Ta₃NbO₆ in P1̄, +2.4% uniaxial strain along [100], other dimensions held / PBEsol (remark: doubtful) / electron effective mass: 2.05 electron masses
In3Ga4P3As4 in R3m / PET-OMat-S (machine-learned potential) / lowest optical phonon at the zone centre (negative if imaginary): 29.74 cm⁻¹